First-principles data

Crystal & Symmetry & Case & Theory & Cell volume per atom [Å³/atom] \\
\hline
AgBSe2 & I-42d & - & PBEsol+D3(BJ) & 18.0 \\
scandium silver copper fluoride ScAgCu2F8 & I-4 & +2.4% isotropic strain within the (001) plane & DFT (r2SCAN) & 12.3 \\